Crystal, Space group, Case, expt., Method, Remark, Result
rhombohedral ZnPtSrBa, "R3m, no. 160", -, -, GGA-PBEsol, -, volume 33.8 Å³/atom
orthorhombic Zn2NBr (100), "Pna21, no. 33", t_film = 9.3 Å, -, SOGGA, -, electron affinity 3.96 eV
trigonal InSiTe3, "P-31m, no. 162", "Re_Si, 25% Re-doped", -, r²SCAN+rVV10, -, lattice constant a 7.090 Å; lattice constant c 7.213 Å; mean distance from the doped site to its 4 nearest neighbours 2.458 Å; change in volume per atom 0.387 %
Nb2MoNi, P4/mmm, -, -, MACE-MPA-0 (machine-learned potential), -, elastic constant C44 40.71 GPa; Poisson's ratio (Hill average) 0.374; longitudinal speed of sound in a polycrystal 5.339 km/s; transverse speed of sound in a polycrystal 2.394 km/s; elastic Debye temperature 320.8 K
tetragonal CdCs2GeO4, "I-4, no. 82", -, -, GGA-PBEsol, -, mean electron mass 0.36 m_e
epsilon-Fe, -, "Ru_Fe, sublattice concentration 1/36", -, GGA-PBEsol, "doubtful: the cells may be in different spin or electronic states, so their differences needn't come from the stated change", substitution energy 0.27 eV
CuS, F-43m, -, -, HSE, -, computed band gap 0.00 eV
paratellurite (TeO2), -, "Br_O, sublattice concentration 1/16", "undoped TeO2 (α, P41212): optical gap = 3.75 eV", DD-r²SCANH, doubtful, computed widest gap near the Fermi level 2.007 eV
orthorhombic FeNa2Se2, "Ibam, no. 72", "Ga_Fe, sublattice concentration 1/6", -, GGA-PBEsol, not the ground state; doubtful, computed widest gap near the Fermi level 0.323 eV
trigonal VInCaF6, "P312, no. 149", -, -, GGA-PBEsol, -, largest spin moment on one atom 1.606 μB
orthorhombic GaScMg, "Pnma, no. 62", -, -, PET-OMAD-S (machine-learned potential), without LO-TO splitting, top optical phonon 280 cm-1
orthorhombic Ti2WO6, "C222, no. 21", -, -, HSE, -, density of states within about 0.4 eV of the Fermi level 0.141 states/eV per atom; spin polarisation near the Fermi level 80.55 %; largest spin moment on one atom 0.635 μB
perovskite RuYO3 (001), -, t_film = 10.2 Å, -, MACE-MPA-0 (machine-learned potential), -, surface energy 1.36 J/m2
tetragonal IrCrTiHf, "I4/mmm, no. 139", -, -, AM05, -, net moment 0.05 μB/atom
tetragonal Bi3Sr4Li4Sb, "I4mm, no. 107", -, -, HSE12, -, longitudinal speed of sound in a polycrystal 3.467 km/s; transverse speed of sound in a polycrystal 2.107 km/s; elastic Debye temperature 226.1 K
rhombohedral InMg2N, "R-3m, no. 166", "neutral Va_Mg, 28-atom cell, chemical potentials of the pure elements", -, SOGGA, doubtful: it includes the strain energy of another functional's geometry, defect formation energy 3.17 eV